Calculated properties

double perovskite TaScBa₂O₆(211) surface by r2SCAN meta-GGA -> E_surf 1.46 J m-2
monoclinic YSb₃S₆(101̄) surface (P2₁/m) by r2SCAN+rVV10 -> E_surf 0.28 J m-2
hexagonal chromium dinitride(0001) surface (P6₃/mmc), treated as non-magnetic by r2SCAN meta-GGA -> E_surf 3.23 J m-2
triclinic TlTeS(010) surface (P1) by r2SCAN+rVV10 -> E_surf 0.31 J m-2
triclinic sodium neodymium bromide (NaNdBr₄) (P1̄), (011̄) slab by r2SCAN meta-GGA -> E_surf 0.15 J m-2
orthorhombic Sr-Cu-Ga compound Sr₂CuGa₃(102) surface (Fmmm) by r2SCAN meta-GGA -> E_surf 0.72 J m-2
monoclinic HgAg₂SiTe₂Se₂(100) surface (C2) by r2SCAN meta-GGA -> E_surf 0.21 J m-2
Ta3Nb3Sn2 (R32), (10-10) surface by r2SCAN meta-GGA -> E_surf 2.02 J m-2
cubic yttrium niobium oxide (Y₃NbO) (Pm3̄m), (100) slab by r2SCAN+rVV10 -> E_surf 1.25 J m-2
CaY2Te4 (P2/m), (10-1) surface by r2SCAN meta-GGA -> E_surf 0.40 J m-2
cubic cesium sodium indium fluoride (Cs₂NaInF₆) (Fm3̄m), (100) slab by r2SCAN meta-GGA -> E_surf 0.41 J m-2
orthorhombic La-Pd-Cd compound LaPdCd₂(130) surface (Cmcm) by r2SCAN+rVV10 -> E_surf 1.22 J m-2
monoclinic potassium tin telluride (KSn₄Te₅) (C2/m), (201) slab by r2SCAN+rVV10 -> E_surf 0.29 J m-2
rhombohedral silver tin selenide (AgSn₄Se₈) (R3̄m), (011̄2) slab by r2SCAN+rVV10 -> E_surf 0.44 J m-2
Nb6Ni16Si7 (Fm-3m), (311) surface, no spin by r2SCAN meta-GGA -> E_surf 2.74 J m-2
trigonal indium telluride (In₂Te) (P3̄m1), (011̄1) slab by r2SCAN+rVV10 -> E_surf 0.38 J m-2